First-principles data

single S adsorbate per surface cell on the Si-terminated (111) surface of fluorite NiSi₂, surface termination: first layer 0.78 Å above second layer ((Ni)), surface unit cell area 151 Å² by r2SCAN -> mean Ni-S bond length between added atoms and the substrate 2.30 Å, mean Si-S bond length between added atoms and the substrate 2.32 Å